VTeS (P2/m) (no spin) was studied in rVV10, where its volume equals 21.7 Å³/atom.
Within PET-OMat-S (machine-learned potential), HfTiGe2O8 (Imm2) (+1.5% biaxial strain in the (001) plane) is found to have a volume of 11.0 Å³/atom.
cadmium mercury selenide (Cd5Hg2Se7) (R3m) was studied in Stillinger-Weber (force field), where its volume equals 27.8 Å³/atom.
Within SevenNet-0 (machine-learned potential), intermetallic MnCo2Pb (Fm-3m) (+1.5% uniaxial strain along [001]) is found to have a volume of 14.3 Å³/atom.
Within HSE06, cesium rubidium cadmium fluoride (CsRb2CdF5) (Immm) is found to have a volume of 21.5 Å³/atom.
ZrTiGeSi3 (C2) (+2.4% uniaxial strain along [001]) was studied in PBEsol, where its volume equals 15.7 Å³/atom.
Within r²SCAN, niobium chromium aluminum germanide (Nb3CrAl2Ge2) (P3m1) (remark: not the ground state; doubtful) is found to have a volume of 16.8 Å³/atom.
UNiSn2 (P4/nmm) was studied in PET-OMat-S (machine-learned potential) (remark: not the ground state), where its volume equals 21.6 Å³/atom.
Within HSE06, AlB3As4 (R3m) (+2% uniaxial strain along [1-100]) is found to have a volume of 15.9 Å³/atom.
Within PBEsol, intermetallic YAg4Ga (Cmmm) is found to have a volume of 19.0 Å³/atom.
intermetallic FePt2Zn (P4/mmm) (-1.2% biaxial strain in the (001) plane) was studied in SOGGA, where its volume equals 13.4 Å³/atom.
Within optPBE-vdW, Br3F (Cmc21) (at 6 GPa) is found to have a volume of 22.3 Å³/atom.
intermetallic SrIn (Pm-3m) was studied in PBEsol, where its volume equals 32.0 Å³/atom.
scandium cobalt gallium germanide (Sc3CoGa3Ge2) (P-62m) was studied in r²SCAN+rVV10, where its volume equals 16.5 Å³/atom.
manganese cobalt germanide (MnCo2Ge) (Fm-3m) (+3% biaxial strain in the (001) plane) was studied in HSE06 (remark: doubtful), where its volume equals 12.4 Å³/atom.
Within BEEF-vdW, intermetallic V2Pd (Cmmm) is found to have a volume of 14.2 Å³/atom.
Within r²SCAN, intermetallic IrNiCu2 (C2/m) (-1% biaxial strain in the (100) plane) is found to have a volume of 11.9 Å³/atom.
Nb2Ru3Sn2 (R3m) was studied in PET-OMat-S (machine-learned potential), where its volume equals 17.9 Å³/atom.
intermetallic Fe7Pt (Cmmm) (+1% biaxial strain in the (010) plane) was studied in MEAM (force field) (remark: doubtful: it relaxed to a cell whose proportions differ from the given one's by over 8%), where its volume equals 12.4 Å³/atom.
Within rev-vdW-DF2, Hf2ZrTiSe8 (C2/m) is found to have a volume of 24.9 Å³/atom.
W2SeTe3 (Pm) (+0.75% biaxial strain in the (001) plane) was studied in rev-vdW-DF2, where its volume equals 25.5 Å³/atom.
Within rev-vdW-DF2, WSiSe (P4/nmm) is found to have a volume of 17.4 Å³/atom.
intermetallic V5W2Cr (I4/mmm) (at 6 GPa) was studied in r²SCAN, where its volume equals 13.3 Å³/atom.
Within r²SCAN, hafnium zirconium vanadium nitride (Hf3Zr2VN6) (P3m1) (+1% biaxial strain in the (0001) plane) is found to have a volume of 11.5 Å³/atom.